DFT results

crystal & symmetry & system & method & remark & result & experiment \\
\hline
Al2S3 & R-3c & +3% biaxial strain in the (0001) plane & GGA-PBE & - & a-axis lattice constant 6.256 angstrom; length of lattice vector c 16.18 angstrom; volumetric mass density 2.728 g/cc; average distance from each atom to its closest neighbor 2.438 angstrom; shortest Al–neighbor distance in the first coordination shell 2.438 angstrom; first-shell Al bond distance (max.) 2.492 angstrom & unstrained Al2S3 (γ, R-3c): density = 2.36 g/cm³ \\
Ga$_5$Ni$_2$Gd$_3$Ge$_4$ & Immm & - & PBE+U & - & a-axis lattice constant 4.133 angstrom; lattice constant b 10.50 angstrom; length of lattice vector c 11.98 angstrom & - \\
AlCl3 & - & 2D slab, -2% biaxial strain in its plane & PET-MAD-S 1.6+D3(BJ) (machine-learned potential) & without LO-TO splitting & maximum zone-center phonon frequency (no LO-TO splitting) 503 cm^-1 & - \\
Mo$_3$VSeTe$_7$ & - & two-dimensional structure & rev-vdW-DF2 & doubtful & work function Φ 4.5 eV & - \\